At the r2SCAN meta-GGA level, EuO (space group Fm-3m) (remark: doubtful) shows a DOS near E$_F$ (about ±0.2 eV) of 0.562 states/eV per atom and a spin polarization near E$_F$ of 82.16 %.
At the DFT (PBEsol) level, a (11$\bar{2}$0)-oriented film of TiCu (about 8 Å thick, with Nb for the outermost Ti) shows a DOS near E$_F$ (about ±0.2 eV) of 1.074 states/eV per atom.
At the AM05 level, an ordered NbW$_{0.5}$Mo$_{1.5}$(010) slab (space group Cmm2, No. 35) (9.0 Å film) shows a DOS near E$_F$ (about ±0.2 eV) of 0.792 states/eV per atom.
According to WC, the (0001) surface of hcp Ru (space group P63/mmc) (8.5 Å film) has a DOS near E$_F$ (about ±0.2 eV) of 1.200 states/eV per atom.
At the DFT (PBEsol) level, a δ′-dititanium nitride(001) slab (space group I4$_1$/amd, No. 141) (6.6 Å film) shows a DOS near E$_F$ (about ±0.2 eV) of 0.699 states/eV per atom.
According to r2SCAN meta-GGA, a dibarium nitride(10$\bar{1}$1) slab (space group R$\bar{3}$m, No. 166) (10.1 Å film) has a DOS near E$_F$ (about ±0.2 eV) of 0.459 states/eV per atom.
At the r2SCAN meta-GGA level, a (010) slab of lautite (CuAsS) (space group Pnma, No. 62) (3.8 Å film) shows a DOS near E$_F$ (about ±0.2 eV) of 0.165 states/eV per atom.
According to DFT (PBE), PdAuSn$_2$ (space group P$\bar{3}$m1, No. 164) has a DOS near E$_F$ (about ±0.2 eV) of 0.381 states/eV per atom and an avg. Fermi velocity v$_F$ of 8.942 10⁵ m/s.
According to RPBE, a fcc palladium(111) slab (4.5 Å film) has a DOS near E$_F$ (about ±0.2 eV) of 2.368 states/eV per atom.
According to DFT (PBEsol), PdSn$_4$ (space group Ccce, No. 68) has a DOS near E$_F$ (about ±0.2 eV) of 0.330 states/eV per atom.
At the DFT (PBEsol) level, an YTh$_3$(111) slab (space group Pm$\bar{3}$m, No. 221) (8.6 Å film) shows a DOS near E$_F$ (about ±0.2 eV) of 1.617 states/eV per atom.
According to r2SCAN meta-GGA, a CaMnSn(100) slab (space group P4/nmm, No. 129) (8.9 Å film) (remark: not the ground state) has a DOS near E$_F$ (about ±0.2 eV) of 0.690 states/eV per atom, a spin polarization near E$_F$ of -23.83 % and a maximum local spin moment of 3.945 μ_B.
At the DFT (PBE) level, LaCo$_2$Ge$_2$ (space group I4/mmm, No. 139) shows a DOS near E$_F$ (about ±0.2 eV) of 0.894 states/eV per atom.
According to WC, a NiAs-type chromium antimonide(10$\bar{1}$0) slab (10.3 Å film) has a DOS near E$_F$ (about ±0.2 eV) of 0.451 states/eV per atom, a spin polarization near E$_F$ of 43.40 % and a maximum local spin moment of 3.359 μ_B.
According to WC, a TaNb$_2$Al$_9$(001) slab (space group Immm, No. 71) (17.2 Å film) has a DOS near E$_F$ (about ±0.2 eV) of 0.336 states/eV per atom.
According to DFT (PBEsol), a nickel trialuminide(010) slab (space group C2/m, No. 12) (4.2 Å film) (remark: doubtful: the average over energy may be far from the value at the Fermi level itself, and can even change the other way) has a DOS near E$_F$ (about ±0.2 eV) of 0.484 states/eV per atom.
At the PW91 level, L10 NiCu (remark: doubtful) shows a DOS near E$_F$ (about ±0.2 eV) of 1.118 states/eV per atom.
According to DFT (PBE), a TaWCO(11$\bar{2}$0) slab (space group P3m1, No. 156) (9.1 Å film) has a DOS near E$_F$ (about ±0.2 eV) of 0.357 states/eV per atom.
According to DFT (PBE), the (110) surface of W2Mo (space group Cmme) (6.4 Å film) has a DOS near E$_F$ (about ±0.2 eV) of 0.981 states/eV per atom.
At the optB88-vdW level, a 2D sheet of CuScAsCl (space group R3m, No. 160) (3 layers) shows a DOS near E$_F$ (about ±0.2 eV) of 0.945 states/eV per atom.
At the DFT-LDA level, a (110) film of FeRh (about 10 Å thick, with Al for the outermost Fe) shows a DOS near E$_F$ (about ±0.2 eV) of 0.834 states/eV per atom, a spin polarization near E$_F$ of -46.35 % and a maximum local spin moment of 3.177 μ_B.
According to PW91, an AgAl(10$\bar{1}$1) slab (space group R$\bar{3}$m, No. 166) (7.7 Å film) (remark: doubtful) has a DOS near E$_F$ (about ±0.2 eV) of 0.358 states/eV per atom.
According to DFT (PBEsol), a CoPdNi(11$\bar{2}$0) slab (space group P3m1, No. 156) (6.5 Å film) has a DOS near E$_F$ (about ±0.2 eV) of 1.182 states/eV per atom, a spin polarization near E$_F$ of -66.73 % and a maximum local spin moment of 1.991 μ_B.
According to DFT (PBE), L12 NbCo$_3$ has a DOS near E$_F$ (about ±0.2 eV) of 0.963 states/eV per atom and an avg. Fermi velocity v$_F$ of 2.689 10⁵ m/s.